Crystal, Symmetry, Theory, Net magnetic moment [μB per atom]
Ca4Nb2O9, P3c1, DFT-r2SCAN, 0.0
Sn6Ge, P4_2/ncm, DFT-r2SCAN, 0.0
MgCo2O4, Fd-3m, r²SCAN+U, 0.0
half-Heusler MgCuSn, -, r²SCAN+rVV10, 0.0
Hf14Zr2C9, R-3m, DFT-r2SCAN, 0.0
Rb2LiHgF6, Fm-3m, DFT-r2SCAN, 0.1
Rb3Ba2Cu2, P-6m2, DFT-r2SCAN, 0.0
ordered Ba0.5Sr0.5TiO3, Cm, r²SCAN+rVV10, 0.0
PbGeO3, R-3, r²SCAN+rVV10, 0.0
SnBiSb2, R3m, r²SCAN+rVV10, 0.0
Ni2In-type SrF2, P6_3/mmc, r²SCAN+rVV10, 0.0
CdAsP, P4_12_12, DFT-HSE06, 0.0
CeHf3O8, P-1, DFT-HSE06, 0.0
ordered BeGe0.5Si0.5P2, Pc, DFT-r2SCAN, 0.0
ordered Ge0.2Si0.8C, Imm2, DFT-r2SCAN, 0.0
Ru7IrO16, Immm, DFT-r2SCAN, 0.0